First-principles data

HSE06@PBE run on (11-20)-oriented rhombohedral CdPbSSe surface in R3m, 6.1 Å film finished: calculated VBM–CBM gap = 2.73 eV
SevenNet-0+D3(BJ) (machine-learned potential) run on trigonal Al6As2PSb3 in P31m finished: K_0 = 64 GPa
rVV10 run on Bi3SbTe6 in Cm, sheet, 3 layers finished: electron band mass = 0.08 m_e
LDA run on orthorhombic ZrPtSi2 in Pmma, neutral Zr_Pt center, 32-atom cell finished: mean density of states in a window of roughly ±0.4 eV centred on E_F = 0.483 states/eV per atom
LDA run on ScInN2 in P4/mmm, (110) surface, 6.8 Å film (remark: doubtful: it includes the strain energy of another functional's geometry) finished: E_surf = 1.22 J/m^2
PBE run on KCaCO3F in P-6m2, (11-20) surface, 10.3 Å film finished: E_surf = 0.41 J/m^2
LDA (VWN) run on rhombohedral RhF3 in R-3c, O_F center, 16.7% O finished: calculated gap between the highest occupied and lowest unoccupied levels = 0.119 eV
PBE+D3(BJ) run on tetragonal LaOI in P4/nmm, 2D sheet, 2 layers finished: cleaving energy = 0.33 J/m^2
LDA run on (001)-oriented orthorhombic Nb3N5 surface in Cmcm, 10.3 Å film finished: CBM depth below vacuum = 4.15 eV
PBE run on TaSn2S5Se, 2D sheet finished: vacuum work function = 5.78 eV
PW91 run on BiSbTe3, sheet finished: VBM depth below vacuum = 4.96 eV
LDA run on rhombohedral PdNi in R-3m, Al_Ni center, 25% Al finished: total spin moment m_s of the cell = 1.486 μB, maximum local spin moment = 0.398 μB
PBE run on (100)-oriented monoclinic RuIr6 surface in C2/m, 8.5 Å film finished: mean density of states in a window of roughly ±0.2 eV centred on E_F = 1.205 states/eV per atom
PBEsol run on (100)-oriented tetragonal Na3VO4 surface in I-42m, 10.0 Å film finished: average nearest-neighbour interatomic distance = 1.904 angstrom, film thickness (nucleus to nucleus) = 8.977 angstrom, shortest interatomic distance d_min = 1.697 angstrom
PBEsol run on (001)-oriented MnP-type PtSi surface, 11.8 Å film finished: E_surf = 1.72 J/m^2
LDA run on monoclinic ordered In0.4Al0.4Ga0.2As in C2 finished: calculated VBM–CBM gap = 0.76 eV
HSE06@PBE run on (11-20)-oriented hexagonal ZnTe surface in P63mc, 6.4 Å film finished: CBM depth below vacuum = 3.27 eV; vs experiment: ZnTe (cubic, F-43m): electron affinity = 3.53 eV (298 K)
PBE run on In3Ga3SbP5 in P31m (remark: doubtful: it includes the strain energy of another functional's geometry) finished: mixing energy relative to InGaSb2 and InGaP2 in the P3m1 structure = -4.175 meV atom⁻¹
PET-OMat-S (machine-learned potential) run on rock-salt SrS in Fm-3m, neutral H interstitial, 32-atom cell, S-rich finished: energy of formation = 1.58 eV
HSE06@PBE run on trigonal Ga2AlAs3 in P3m1 finished: calculated maximum gap around the Fermi energy = 1.436 eV, calculated gap between the highest occupied and lowest unoccupied levels = 1.436 eV
PET-MAD-S 1.6 (machine-learned potential) run on Nb2O5 in Pmmn, (010) surface, 19.3 Å film finished: E_surf = 0.77 J/m^2
vdW-DF-cx run on (11-20)-oriented trigonal AlBNSb surface in P3m1, 3.4 Å film finished: CBM depth below vacuum = 3.26 eV
PBE run on orthorhombic HfTa2C3 in Immm, B_C center (site 1 of 2), under -1.5% of biaxial strain in the (001) plane ({110} on the underlying cubic axes), 1 in 15 finished: mean density of states in a window of roughly ±0.4 eV centred on E_F = 0.261 states/eV per atom
r2SCAN run on hexagonal LaRu3Si2 in P6/mmm (remark: doubtful: it relaxed to a cell whose proportions differ from the given one's by over 8%) finished: mean density of states in a window of roughly ±0.4 eV centred on E_F = 0.409 states/eV per atom
PBE run on (11-20)-oriented rhombohedral InGaNSb surface in R3m, 7.7 Å film finished: CBM depth below vacuum = 4.32 eV
PBEsol run on antiperovskite Ca3SnO in Pm-3m finished: K_0 = 60 GPa
WC run on (0001)-oriented 4H-Ag surface, 4.8 Å film (remark: doubtful: it includes the strain energy of another functional's geometry) finished: E_surf = 0.98 J/m^2; vs experiment: Ag (Fm-3m): mean surface energy = 1.14 J/m² (crystal-vapor)
PET-OMAD-S (machine-learned potential) run on (11-20)-oriented trigonal ordered Ga0.5Al0.5N surface in P3m1, 7.9 Å film finished: E_surf = 2.08 J/m^2
r2SCAN run on (100)-oriented orthorhombic Sr2Pt2Cd surface in Immm, 9.1 Å film (remark: doubtful: it includes the strain energy of another functional's geometry) finished: E_surf = 0.79 J/m^2
PBE+D3(BJ) run on (11-20)-oriented trigonal ZnSiP2 surface in P3m1, 5.6 Å film finished: vacuum work function = 5.50 eV
LDA run on monoclinic CoNiCu2 in Cm finished: mean density of states in a window of roughly ±0.4 eV centred on E_F = 1.049 states/eV per atom, spin polarization near the Fermi level = -60.35 %, maximum local spin moment = 1.625 μB
PBE run on monoclinic TaV in P21/m finished: shortest interatomic distance d_min = 2.667 angstrom